First-principles data

[r²SCAN] Ti₃Ni₇ (space group C2/m, no. 12): shortest Ti–Ni bond length = 2.47 Å, Ni–Ni nearest-neighbor distance = 2.52 Å